DFT results

Within optB88-vdW, a neutral P-on-Nb antisite (site 1 of 3) in TaNb3AsP3 in Cm (24-atom cell, from the pure elements) (remark: doubtful: it includes the strain energy of another functional's geometry) is found to have a ΔE<sub>f</sub> of 3.98 eV.
The (100) face of NbW in Cmmm, No. 65 (film thickness 8.0 Å) was studied in PBEsol, where its mean density of states in a window of roughly ±0.2 eV centred on E<sub>F</sub> equals 0.995 states/eV per atom.
Ti2SnO6 in C222 was studied in rigid-ion Morse (force field), where its G<sub>VRH</sub> equals 12.91 GPa, its E<sub>VRH</sub> equals 36.82 GPa and its highest zone-center phonon frequency of the computed cell equals 947.1 1/cm.
The (0001) face of 1T-Li<sub>2</sub>MnO<sub>2</sub> (film thickness 15.7 Å) was studied in PW91, where its conduction band minimum below the vacuum level equals 0.63 eV.